First-principles data

crystal	symmetry	method	result	experimental value
C17H13AgClN3O4S	P-1, No. 2	r2SCAN+rVV10	enthalpy of formation -0.18 eV atom⁻¹	-
Fe2Si	Pnma, No. 62	r2SCAN	enthalpy of formation -0.18 eV atom⁻¹	Fe2Si (phase not stated): formation enthalpy = -77.9 kJ/mol
Tl2CaNpS4	P2/m	r2SCAN+rVV10	valence-band separation Ev1 − Ev2 within the VBM spin channel 0.29 eV	-
C26H24CoN2O12	P-1, No. 2	r2SCAN+rVV10	H–O nearest-neighbor distance 0.98 angstrom; H–C nearest-neighbor distance 1.08 angstrom; C–O nearest-neighbor distance 1.23 angstrom; N–C nearest-neighbor distance 1.34 angstrom; nearest-neighbour spacing d(C–C) 1.38 angstrom; Co–O nearest-neighbor distance 2.08 angstrom	-
La6MgCo2	Immm, No. 71	r2SCAN	mean net atomic charge of La from Bader analysis 0.60 e; mean net atomic charge of Mg from Bader analysis -0.32 e; mean net atomic charge of Co from Bader analysis -1.64 e	-
Ca2SnSe3	P-3m1, No. 164	HSE06	computed band gap Eg 1.85 eV	-
KPb2SbCl8	P2/m, No. 10	r2SCAN+rVV10	density-of-states mass of conduction electrons 2.1 m0; electron effective density of states (Nc) at room temperature 7.5e+19 cm^-3; energy separation to the next conduction band 0.01 eV; effective mass of a hole (m*h) 0.88 m0; density-of-states mass md* for holes 0.91 m0; valence band effective density of states Nv at room temperature 2.2e+19 cm^-3	-
Na2LiNpO4	P2/m, No. 10	r2SCAN	effective mass of electrons 8.60 m0	-
NiPS	Pmn21	r2SCAN	Ni 3d contribution to N(EF) in states per eV per Ni atom 0.74; P 3p contribution to N(EF) in states per eV per P atom 0.32; S 3p contribution to N(EF) in states per eV per S atom 0.23	-
CaRu2Sb3	Cmcm, No. 63	r2SCAN	Ru 4d orbital occupancy per atom 7.6; barycentre of the filled part of the Ru 4d band referenced to the Fermi energy -2.64 eV; Sb 5s orbital occupancy per atom 1.7; barycentre of the filled part of the Sb 5s band referenced to the Fermi energy -9.85 eV; Sb 5p orbital occupancy per atom 3.5; barycentre of the filled part of the Sb 5p band referenced to the Fermi energy -3.73 eV	-
Sc4Co2Sn5	P2/m	r2SCAN	Sc 3d orbital occupancy per atom 2.0; barycentre of the filled part of the Sc 3d band referenced to the Fermi energy -1.96 eV; Co 3d orbital occupancy per atom 7.9; barycentre of the filled part of the Co 3d band referenced to the Fermi energy -1.81 eV; Sn 5s orbital occupancy per atom 1.5; barycentre of the filled part of the Sn 5s band referenced to the Fermi energy -7.64 eV	-
C13H9N5O5Zn	C2/c, No. 15	r2SCAN+rVV10	splitting of the top two valence bands 0.00 eV	-
Ba2Ge	Pnma, No. 62	r2SCAN shifted to the HSE06 gap	computed onset–gap separation (E_onset − E_gap) 0.08 eV; photon energy hν at the 10 per micron onset of direct absorption 1.21 eV; direct absorption coefficient at 589 nm 59 per μm; ideal solar cell efficiency η (thickness L = 0.5 μm, direct absorption) 5.3 %	-
Ca5Cu2N4	P4/ncc, No. 130	r2SCAN	bulk elastic modulus 72 GPa	-
Sc3(SeO3)4F	P6_3, No. 173	r2SCAN	B/G ratio 1.62; longitudinal sound velocity vL 5.06 km s⁻¹; S-wave velocity VS 2.95 km s⁻¹; mean acoustic wave velocity 3.27 km s⁻¹; TD 407 K; minimum phonon thermal conductivity 1.1 W/(m·K)	-
Zr6CON2	R3	r2SCAN	ħω_p 2.71 eV; rms electron group velocity at EF 3.15 ×10⁵ m/s; bulk resistivity × electron mean free path 23.0 ×10⁻¹⁶ Ω m²; lowest plasma frequency ωp 2.48 eV; maximum plasma frequency 3.12 eV; electrical resistivity times electron mean free path (ρ·λ) for transport along the best axis 18.5 ×10⁻¹⁶ Ω m²	-